crystal; space group; case; theory; remark; CBM depth below vacuum [eV]; experiment
Ag2SnSe2Te; Cmc2_1, no. 36; (010) slab, d_slab = 3.8 Å; r²SCAN; -; 4.12; -
FrZnBi; P-6m2, no. 187; (11-20) slab, d_slab = 4.7 Å; HSE06; -; 2.03; -
Cd2HgTe3; Cmc2_1, no. 36; (110) slab, d_slab = 13.8 Å; HSE06; -; 3.95; -
In3P2As; C2, no. 5; (100) slab, d_slab = 6.3 Å; HSE06; -; 4.30; -
Cd5S2Te3; Imm2; (100) surface, 6.6 Å film; GAM; -; 3.83; -
Nb3TeI7; P3m1, no. 156; ultrathin sheet, 1 ML; rev-vdW-DF2; doubtful; 4.18; -
Al2O3 (alumina); P6_3/mmc, no. 194; (10-10) slab, d_slab = 7.8 Å; r²SCAN; -; 3.07; Al2O3 (amorphous): electron affinity 3 eV
Al5P3As2; Cm; (010) surface, 5.9 Å film; PBEsol; -; 5.22; -
CdSn4Se5; I4/m, no. 87; (100) slab, d_slab = 18.6 Å; HSE06; -; 3.54; -
BaMg2O3; Immm, no. 71; (100) slab, d_slab = 3.5 Å; PBEsol; -; 1.87; -
TlGeSbBr6; P312, no. 149; (11-20) slab, d_slab = 14.3 Å; N12; -; 3.58; -
ZnPS3; -; neutral sulfur vacancy (V_S) (site 2 of 3) in a sheet, 30-atom host supercell; LDA; doubtful; 3.98; -
InAl2As3; Cc, no. 9; (010) slab, d_slab = 18.5 Å; HSE06; -; 3.93; -
CsICl6; R-3m, no. 166; (11-20) slab, d_slab = 15.0 Å; r²SCAN; -; 5.06; -
Mo2S2SeTe; C2/m, no. 12; ultrathin sheet, 3L; LDA; doubtful; 3.97; -
Mg2SeI2; P-3m1, no. 164; ultrathin sheet, 1 ML; HISS+SOC; -; 3.11; -
Zr3N4 (zirconium(IV) nitride); R-3m, no. 166; (11-20) slab, d_slab = 8.5 Å; HSE06; -; 1.94; -
VAlO3; P2_1/m, no. 11; (100) slab, d_slab = 9.8 Å; r²SCAN+D3(BJ)-ATM; not the ground state; 4.09; -
MgCd3Zn2S6; -; thin (10-10)-oriented layer, ~12 Å thick ({11-20} of the parent hexagonal lattice); HSE06; -; 3.59; -
ZrS2 (zirconium disulfide); R-3m, no. 166; ultrathin sheet, 2L; LDA; -; 5.76; -
BaInTaO5; -; (110) film, about 11 Å thick (on the ordered crystal's own axes); r²SCAN; -; 2.48; -
Sb2S3 (antimony trisulfide); P-1, no. 2; ultrathin sheet, 2L; rVV10; -; 3.68; -
4H-lead iodide; -; ultrathin sheet, 4L; rev-vdW-DF2; -; 4.09; -
TaAsO5; P4/n, no. 85; (100) slab, d_slab = 16.6 Å; r²SCAN; -; 5.04; -